DFT results

crystal & case & theory & remark & molecular adsorption energy (negative if bound) [eV] \\
\hline
clean tungsten (110) surface & bis(ethylbenzene)molybdenum adsorbed on a full inhibitor layer of aniline (bound by aniline → C6H6N* + ½ H2; 2.7 per nm²), less one molecule per cell,, supercell area of 1.48 nm² & r2SCAN+rVV10 & not checked against measurements; a structure isn't fully relaxed; crowded by its periodic images & -1.06 \\
bare Co(0001) & H2 adsorbed on a full inhibitor layer of ethanol (bound by EtOH → C2H5O* + ½ H2; 5.4 per nm²), 1.47 nm² cell & optB88-vdW//r2SCAN+rVV10 & r2SCAN+rVV10 missed its lab check on layers' densities and losses; a bond of the adsorbed molecule is much longer than in the gas & 0.08 \\
bare Cu(110) & tricarbonyl(trimethylenemethane)ruthenium adsorbed on a full inhibitor layer of aniline (bound by aniline → C6H6N* + ½ H2; 3.7 per nm²), 1.08 nm² cell & r2SCAN+rVV10 & not checked against measurements & -0.65 \\
a-SiO$_2$ with an OH site density of 4.1 sites/nm² & H2O adsorbed on a full inhibitor layer of trimethoxy(phenyl)silane (bound by SiPh(OMe)3 + H* → SiC8H11O2* + CH4O; 2.1 per nm²), supercell area of 1.45 nm² & ωB97M-V//r2SCAN+rVV10 & r2SCAN+rVV10 missed its lab check on layers' densities and losses; one patch of a glass that a learned potential made; the slab has a lower form & -0.69 \\
hydroxylated wurtzite ZnO(0001), with 5.6 bridging OH per nm² & bis(ethylcyclopentadienyl)ruthenium adsorbed on a full inhibitor layer of butanethiol (bound by BuSH + OH* → C4H9S* + H2O; 5.5 per nm²), less one molecule per cell,, 1.44 nm² cell & r2SCAN+rVV10 & not checked against measurements; the polar slab has an unscreened field & -0.59 \\
bare Mo(110) & Mo(CO)6 adsorbed on a full inhibitor layer of hexanethiol (bound by HexSH → C6H13S* + ½ H2; 5.9 per nm²), 1.54 nm² cell & r2SCAN+rVV10 & not checked against measurements & -0.38 \\
clean platinum (111) surface & bis(2,4-dimethylpentadienyl)ruthenium adsorbed, supercell area of 1.07 nm² & r2SCAN+rVV10 & its electronic state is in doubt; the adsorbed molecule has a nearly broken bond & -3.07 \\
a-HfO$_2$ with an OH site density of 6.7 sites/nm² & tetrakis(dimethylamido)hafnium adsorbed on a full inhibitor layer of CF3C2H4SH (bound by CF3C2H4SH + OH* → C3H4SF3* + H2O; 3.3 per nm²), supercell area of 1.19 nm² & ωB97M-V//r2SCAN+rVV10 & not checked against measurements; one patch of a glass that a learned potential made & -0.89 \\
clean TiN (100) facet & tricarbonyl(trimethylenemethane)ruthenium adsorbed on a full inhibitor layer of p-toluidine (bound by toluidine → C7H8N* + ½ H2; 5.6 per nm²), supercell area of 1.78 nm² & rev-vdW-DF2//r2SCAN+rVV10 & not checked against measurements; its electronic state is in doubt & -0.31 \\
2×1-reconstructed Si(100) with both atoms of each dimer terminated by one H apiece & bis(tert-butylimido)bis(dimethylamido)molybdenum adsorbed, supercell area of 2.36 nm² & optB88-vdW//r2SCAN+rVV10 & not checked against measurements & -0.89 \\
AlN(0001), with NH2 on three in four of the top Al atoms and NH3 on the rest, carrying the product of N-H* + Ru(acac)2(CO)2 → N-Ru(acac)(CO)2* + Hacac & H2 adsorbed, supercell area of 1.00 nm² & ωB97M-V//r2SCAN+rVV10 & not checked against measurements; the polar slab has an unscreened field; the precursor's own reaction is doubtful & -0.10 \\
amorphous Si$_3$N$_4$ film surface with NH$_2$ and NH site densities of 4.3 and 4.3 nm⁻², respectively & (cyclopentadienyl)tris(dimethylamido)hafnium adsorbed on a full inhibitor layer of octylphosphonic acid (bound by OctPO3H2 + NH2* → PC8H18O3* + NH3; 4.3 per nm²), supercell area of 1.16 nm² & ωB97M-V//r2SCAN+rVV10 & not checked against measurements; one patch of a glass that a learned potential made; the slab has a lower form & -0.71 \\
clean ruthenium (0001) surface & TiI4 adsorbed on a full inhibitor layer of butanethiol (bound by BuSH → C4H9S* + ½ H2; 5.7 per nm²), supercell area of 1.57 nm² & rev-vdW-DF2//r2SCAN+rVV10 & not checked against measurements & -0.69 \\
hydroxylated rutile SnO$_2$(110), with 4.7 terminal OH and 4.7 bridging OH per nm² & bis(ethylcyclopentadienyl)ruthenium adsorbed on a full inhibitor layer of (dimethylamino)trimethylsilane (bound by SiMe3(NMe2) + H* → SiC3H9* + C2H7N; 2.3 per nm²), supercell area of 1.29 nm² & r2SCAN+rVV10 & not checked against measurements; sensitive to the slab's thickness & -0.51 \\
amorphous Ta2O5 with 4.7 OH per nm², carrying the product of O-H* + Ru(acac)2(CO)2 → O-Ru(acac)(CO)2* + Hacac & H2 adsorbed, supercell area of 1.27 nm² & ωB97M-V//r2SCAN+rVV10 & not checked against measurements; one patch of a glass that a learned potential made; the precursor's own reaction is doubtful; the reference surface relaxed to a lower form; the slab has a lower form & -0.10 \\
hydroxylated monoclinic ZrO2(-111), with 4.5 bridging OH per nm², carrying the product of O-H* + Ru(dmpd)2 → O-Ru(dmpd)* + Hdmpd & H2 adsorbed, 1.33 nm² cell & rev-vdW-DF2//r2SCAN+rVV10 & not checked against measurements; includes a rearrangement of the surface; the precursor's own reaction is doubtful & -0.34 \\